Calculated properties

compound, space group, system, functional, remark, defect formation energy [eV]
HfSi7C8, "Pm, monoclinic", "neutral Si vacancy (VSi) (site 2 of 7), 32-atom simulation cell, with respect to the elemental phases", r2SCAN+rVV10, doubtful: it includes the strain energy of another functional's geometry, 5.5
LaYO3, P3m1, "neutral La vacancy, 30-atom cell, from the pure elements", GGA-PBE, doubtful: it includes the strain energy of another functional's geometry, 12.2
NbWSe4, P-6m2, "neutral Se vacancy (next to 3 W), 24-atom cell, from the pure elements", optB88-vdW, doubtful: it includes the strain energy of another functional's geometry, 3.5
Bi2Tl, "P6/mmm, hexagonal", "neutral Bi vacancy (VBi), 36-atom supercell, Bi-rich conditions", GGA-PBE, -, 0.4
Cd2SSe, P3m1, "neutral Se vacancy, 36-atom cell, from the pure elements", PET-OMAD-S (machine-learned potential), -, 2.4
ordered Hf0.5Ti0.5O2, "P21/m, monoclinic", "neutral Hf vacancy (VHf), 24-atom simulation cell, with respect to the elemental phases", r²SCAN, -, 16.9
Cs4PBr, "R-3m, rhombohedral", "neutral Cs vacancy (VCs) (next to 1 Br, 6 Cs and 3 P), 24-atom simulation cell, with respect to the elemental phases", SCAN, doubtful: it includes the strain energy of another functional's geometry, 1.3
calcite-type InBO3, R-3c, "neutral B vacancy, 40-atom cell, from the pure elements", vdW-DF, doubtful: it includes the strain energy of another functional's geometry, 10.0
ordered Mg0.5Zn0.5O, "P3m1, trigonal", "neutral O vacancy (VO) (next to 4 Zn), 32-atom simulation cell, with respect to the elemental phases", RPBE+D4, -, 3.9
NbScB2, "Pmn21, orthorhombic", "neutral Nb vacancy (VNb), 32-atom simulation cell, with respect to the elemental phases", GGA-PBE, -, 4.3
InSc2Y3N6, "P2/m, monoclinic", "neutral Y vacancy (VY) (site 1 of 2), 24-atom simulation cell, with respect to the elemental phases", GGA-PBEsol, -, 9.2
SnPb2I6, "P-3m1, trigonal", "neutral Cu interstitial (Cu_{i}), 36-atom simulation cell, with respect to the elemental phases", r2SCAN+rVV10, doubtful: it includes the strain energy of another functional's geometry, 2.2
ordered W0.75Mo0.25Se2, "Pmm2, orthorhombic", "neutral W vacancy (VW) (site 3 of 3), 24-atom simulation cell, with respect to the elemental phases", PBE+D3(BJ), -, 4.9
C14 Mg2Y, P63/mmc, "neutral Mg-on-Y antisite, 36-atom cell, Y-rich", PET-OMat-S (machine-learned potential), -, 0.3
NbRuSr2O6, "I4/m, tetragonal", "neutral Sr vacancy (VSr), 30-atom simulation cell, with respect to the elemental phases", SevenNet-l3i5 (machine-learned potential), -, 4.7
ordered Ge0.75Si0.25, "P3m1, trigonal", "neutral Ge interstitial (Ge_{i}), 32-atom supercell, Ge-rich conditions", GGA-PBEsol, "doubtful: the cell, or its vacuum, may be too small for this result", 2.5
Ga2AsBi, "C222, orthorhombic", "neutral Ga interstitial (Ga_{i}), -1.5% biaxial strain in the (110) plane of the ordered structure, 32-atom supercell, referenced to the pure elements", PBE+D3(BJ), doubtful: it includes the strain energy of another functional's geometry, 0.9
ordered Sn0.2Ge0.8S0.2Te0.8, "P1, triclinic", "neutral H interstitial (H_{i}), 30-atom simulation cell, with respect to the elemental phases", r²SCAN, doubtful: it includes the strain energy of another functional's geometry, 1.2
PdSeS, P21/c, "neutral Se vacancy, 24-atom cell, from the pure elements", GGA-PBEsol, -, 1.7
Co3Ti3Ge2Si, "P3, trigonal", "neutral Ge vacancy (VGe) (next to 3 Co and 6 Ti), 27-atom simulation cell, with respect to the elemental phases", rev-vdW-DF2, doubtful: it includes the strain energy of another functional's geometry, 2.5
Ga3Ti, "Pm-3m, cubic", "neutral Ti-on-Ga antisite defect (TiGa), 32-atom supercell, Ga-rich conditions", GGA-PBEsol, doubtful, 0.6
In2CO, R3m, "neutral In vacancy (next to 1 C and 3 O), 28-atom cell, from the pure elements", vdW-DF-cx, doubtful: it includes the strain energy of another functional's geometry, 2.1
K3P, P63/mmc, "neutral P vacancy, 24-atom cell, K-rich", GGA-PBEsol, doubtful: it includes the strain energy of another functional's geometry, 1.5
ordered W0.25Mo0.75SSe, "P3m1, trigonal", "neutral Se vacancy (VSe) (site 1 of 4), 36-atom simulation cell, with respect to the elemental phases", PET-OMAD-S+D3(BJ) (machine-learned potential), -, 3.1
Mo2WNbSe8, "P-6m2, hexagonal", "neutral W-on-Se antisite defect (WSe) (site 4 of 4), 36-atom simulation cell, with respect to the elemental phases", optB88-vdW, doubtful: it includes the strain energy of another functional's geometry, 5.2
NaS2, "I-42d, tetragonal", "neutral Na vacancy (VNa) (4-fold site), 24-atom supercell, Na-rich conditions", SevenNet-0 (machine-learned potential), -, 2.0
ordered ZnS0.6Se0.4, "Cm, monoclinic", "neutral Zn vacancy (VZn) (site 5 of 5), 30-atom simulation cell, with respect to the elemental phases", SevenNet-l3i5 (machine-learned potential), -, 3.7
monoclinic LaTaO4, P21/c, "neutral O vacancy (site 1 of 4), 24-atom cell, from the pure elements", r²SCAN, -, 6.5
TaMoS2Se2, P3m1, "neutral S vacancy (next to 3 Ta), 24-atom cell, from the pure elements", PBE+D3(BJ), -, 3.4
Mg2Ti3O8, P63mc, "neutral Mg vacancy (4-fold site), 26-atom cell, from the pure elements", GGA-PBEsol, -, 8.4
IrO2, P42/mnm, "neutral Ir vacancy, 24-atom cell, O-rich", GGA-PBEsol, -, 0.5
In3GaN4, P3m1, "neutral In vacancy (site 2 of 3), 32-atom cell, from the pure elements", GGA-PBEsol, doubtful: it includes the strain energy of another functional's geometry, 6.3